DFT results

HfO2 with the monoclinic P21/c structure and dual cation substitution by Ca (6.25%) and W (6.25%), fully relaxed, single Hf28Ca2W2O64 SQS; r²SCAN+rVV10; Z*(Ca), mean 2.55 e; Z*(Hf), mean 5.17 e; Z*(W), mean 6.76 e; Z*(O), mean -2.55 e